Computed values

Formula, Symmetry, Case, Theory, Result
rhombohedral Co3In2, R-3m, (0001) surface, r²SCAN, specific surface energy 0.98 J/m2
orthorhombic CaZnO2, Pnma, -, r²SCAN, enthalpy of formation -2.40 eV atom⁻¹
zircon-type TaBO4, -, "(1 0 0) surface, on: cation", r²SCAN, NH3 adsorption energy at a metal or metalloid cation site -1.43 eV
cubic NiZnSb, F-43m, Cl_i, r²SCAN, V(host + one Cl atom) − V(host) 27.2 Å^3; M_tot(host cell + one Cl atom) − M_tot(host cell) 0.00 μ_B
orthorhombic In3AsO7, C222_1, (2 2 1) surface, r²SCAN, specific surface energy 1.34 J/m2
NaCaTiTaO6, Pc, -, r²SCAN, enthalpy of formation -3.16 eV atom⁻¹
K2ZnBr3Cl, P21/m, -, "r²SCAN+U, scaled to measurement", photoluminescence (PL) emission energy of divalent manganese from r2SCAN with a Hubbard U correction 2.29 eV
orthorhombic CuGeAsTe, Pmn2_1, -, HSE06, computed E_gap 0.00 eV